{"compound": "HfFe2Si2", "space_group": "I4/mmm", "method": "r2SCAN", "remark": "with spin-orbit coupling", "energy relative to competing phases [meV per atom]": 43}
{"compound": "Heusler InNi2Mg", "method": "r2SCAN", "energy relative to competing phases [meV per atom]": 16, "density of states at the Fermi level [per eV per atom]": 0.57}
{"compound": "In17Li3N18", "space_group": "Pm", "method": "r2SCAN", "energy relative to competing phases [meV per atom]": 19}
{"compound": "HgIn14Ge6S28", "space_group": "P-1", "method": "r2SCANh", "energy relative to competing phases [meV per atom]": 90}
{"compound": "CrCa3O5", "space_group": "P4/nmm", "method": "r2SCAN+U", "energy relative to competing phases [meV per atom]": 58}
{"compound": "CsRbSn2I5Br", "space_group": "Pmc21", "method": "r2SCAN+rVV10", "energy relative to competing phases [meV per atom]": 17}
{"compound": "Al4La3SrO12", "space_group": "P4/mmm", "method": "r2SCAN", "energy relative to competing phases [meV per atom]": 23, "density of states at the Fermi level [per eV per atom]": 0.29}
{"compound": "Zn2OsNi12Fe", "space_group": "P4/mmm", "method": "r2SCAN", "energy relative to competing phases [meV per atom]": 38, "density of states at the Fermi level [per eV per atom]": 0.67}
{"compound": "Ni2VPb", "space_group": "Cmcm", "method": "r2SCAN", "energy relative to competing phases [meV per atom]": 123, "density of states at the Fermi level [per eV per atom]": 0.70}
{"compound": "Bi7RuO32N8", "space_group": "P2", "method": "r2SCAN+rVV10", "energy relative to competing phases [meV per atom]": 67}
{"compound": "K6Rb6Cs2Si4Te3F24", "space_group": "R-3m", "method": "r2SCAN", "energy relative to competing phases [meV per atom]": 14}
{"compound": "PtGe (platinum monogermanide)", "space_group": "C222_1", "method": "r2SCAN", "energy relative to competing phases [meV per atom]": 29, "density of states at the Fermi level [per eV per atom]": 0.36}
{"compound": "In14N9", "space_group": "I-4m2", "method": "r2SCAN+rVV10", "energy relative to competing phases [meV per atom]": 38, "density of states at the Fermi level [per eV per atom]": 0.11}
{"compound": "NaGdOs3Si3", "space_group": "P4/nmm", "method": "r2SCAN", "energy relative to competing phases [meV per atom]": 23, "density of states at the Fermi level [per eV per atom]": 0.29}
{"compound": "RuBe2H6", "space_group": "R-3", "method": "r2SCAN", "energy relative to competing phases [meV per atom]": 30}
{"compound": "ZrAl2 (zirconium dialuminide)", "space_group": "P6/mmm", "method": "r2SCAN", "energy relative to competing phases [meV per atom]": 115, "density of states at the Fermi level [per eV per atom]": 0.35}
{"compound": "Bi2Sn6Cu5Ni2", "space_group": "P-3m1", "method": "r2SCAN", "remark": "with spin-orbit coupling", "energy relative to competing phases [meV per atom]": 52}
{"compound": "Nb2O5 (niobium pentoxide)", "space_group": "P4/n", "method": "r2SCAN", "energy relative to competing phases [meV per atom]": 49}
{"compound": "Zr4HfSc7Ca4AsS23", "space_group": "P1", "method": "r2SCAN+rVV10", "energy relative to competing phases [meV per atom]": 20}
{"compound": "Ti4Tl2O9", "space_group": "P-1", "method": "r2SCAN+rVV10", "energy relative to competing phases [meV per atom]": 2}
{"compound": "PtLuAs", "space_group": "P-6m2", "method": "r2SCAN", "energy relative to competing phases [meV per atom]": 78, "density of states at the Fermi level [per eV per atom]": 0.34}
{"compound": "Co8FeTa3", "space_group": "C2/m", "method": "r2SCAN", "energy relative to competing phases [meV per atom]": 81, "density of states at the Fermi level [per eV per atom]": 0.70}
{"compound": "TlDy15O25", "space_group": "P1", "method": "r2SCAN", "energy relative to competing phases [meV per atom]": 37}
{"compound": "Li4Mg24Zn8Hf3O40", "space_group": "P1", "method": "r2SCAN", "energy relative to competing phases [meV per atom]": 95}
{"compound": "ZrGe8Si3Se24", "space_group": "P1", "method": "r2SCAN+rVV10", "energy relative to competing phases [meV per atom]": 40}
{"compound": "ZrCaBa2H2O4", "space_group": "P4/mbm", "method": "r2SCAN", "energy relative to competing phases [meV per atom]": 43}
{"compound": "Cs2RbLuH6", "space_group": "Fm-3m", "method": "r2SCAN", "energy relative to competing phases [meV per atom]": 34}
{"compound": "PtIr2W8C7", "space_group": "P-6m2", "method": "r2SCAN", "remark": "with spin-orbit coupling", "energy relative to competing phases [meV per atom]": 71}
{"compound": "BeSiN2 (beryllium silicon nitride)", "space_group": "Pca2_1", "method": "r2SCAN", "energy relative to competing phases [meV per atom]": 40}
{"compound": "Ir15AcLa15TlO48", "space_group": "P1", "method": "r2SCANh", "remark": "with spin-orbit coupling", "energy relative to competing phases [meV per atom]": 55}
{"compound": "Pd2HgTe6", "space_group": "R-3", "method": "r2SCAN+rVV10", "energy relative to competing phases [meV per atom]": 38, "density of states at the Fermi level [per eV per atom]": 0.41}
{"compound": "RuAu5Sb5BrF36", "space_group": "P-1", "method": "r2SCAN+rVV10", "remark": "with spin-orbit coupling", "energy relative to competing phases [meV per atom]": 86}